First-principles data

Compound	Case	Theory	Remark	Core-level Ta 4f7/2 binding-energy shift (relative to the substrate's own line) [eV]
bare cubic TaN(100), distorted	surface Ta atom (bonded to H and 5 N; 0.5 Å below the adsorbate-free surface's top heavy atom) beside adsorbed atomic H, coverage 0.65 per nm²	RPBE ΔSCF on r2SCAN+rVV10 geometries	its lab check passed, but had no case like this; the thin slab distorts; the surface is metastable, as it has a lower form; the slab is probably too thin, so it may be 0.4 eV off	-0.36